Within r²SCAN, Zr3Co4Ge4 (space group Immm) is found to have a lowest zone-center optical phonon frequency (negative if imaginary) of 98.00 cm^-1.

SrGe2 (space group R-3m, No. 166) was studied in GGA-PBEsol, where its lowest zone-center optical phonon frequency (negative if imaginary) equals 100.4 cm^-1.